Formula & Space group & Functional & Theoretical least direct gap [eV] \\
\hline
Ga2GeO5 & Pnnm & HSE06 & 4.48 \\